According to r2SCAN meta-GGA, ZrNiAl-type LaPdSn has a mean Bader basin volume (La) of 22.4 Å³, a mean Bader basin volume (Pd) of 23.8 Å³ and a mean Bader basin volume (Sn) of 25.9 Å³.
According to r2SCAN meta-GGA, WCo<sub>3</sub>Al<sub>2</sub> (P4/mmm) has a calculated band gap of 0.00 eV.
According to r2SCAN meta-GGA, Pb<sub>2</sub>VO<sub>2</sub>(SeO<sub>3</sub>)<sub>2</sub>Cl (P2<sub>1</sub>) has a mean Bader basin volume (Pb) of 22.4 Å³, a mean Bader basin volume (V) of 6.5 Å³, a mean Bader basin volume (Se) of 14.9 Å³, a mean Bader basin volume (Cl) of 30.0 Å³ and a mean Bader basin volume (O) of 13.9 Å³.
According to r2SCAN meta-GGA, Ca<sub>3</sub>LaPt<sub>8</sub> (P3m1) has an interband ε2 (3 eV) of 14 and an interband ε2 (5 eV) of 5.8.